Calculated properties

| formula | symmetry | system | method | result |
|---|---|---|---|---|
| Fe2CoPt2Ni3 | C2/m, no. 12 | - | PBE | calculated E_gap 0.00 eV |
| MoSTe | Cm, no. 8 | atomically thin sheet, number of layers: 2 | PBE+D3(BJ) | cleavage energy 0.53 J m⁻² |
| L10 CuPd | - | - | PBE | orientationally averaged unscreened plasma frequency 5.727 eV; bare in-plane plasma frequency ωp,ab 5.753 eV; intraband plasma energy for polarisation parallel to the c axis 5.674 eV; directionally averaged resistivity–mean free path product 9.367 10⁻¹⁶ Ω m²; ab-plane ρ × λ 9.273 10⁻¹⁶ Ω m²; (ρλ)_c 9.560 10⁻¹⁶ Ω m² |
| ZrWC2 | P-6m2, no. 187 | (11-20) surface plane, t_film = 4.6 Å | PBEsol | WF 3.66 eV |
| CuNi3I8 | C2/m, no. 12 | - | PBE+D3(BJ) | average interlayer spacing 6.380 angstrom |
| chalcopyrite ZnSnP2 | I-42d | (110) surface, 6.0 Å film | PET-OMat-S (machine-learned potential) | surface formation energy 0.71 J m⁻² |
| Na2PdC2 | P-3m1, no. 164 | (11-20) surface plane, t_film = 6.7 Å | PET-MAD-S 1.6+D3(BJ) (machine-learned potential) | surface formation energy 0.64 J m⁻² |
| orthorhombic IrSi | - | (001) surface plane, t_film = 6.3 Å | PBE | electronic density of states near the Fermi level (within about 0.2 eV) 0.466 states/eV per atom |